DFT results

Q: What does PBEsol give for Pb2Sn2MgCdSe6 (space group C2)?
A: The mixing energy relative to PbSnCdSe3 and PbSnMgSe3 in the Imm2 structure is 0.118 meV atom⁻¹.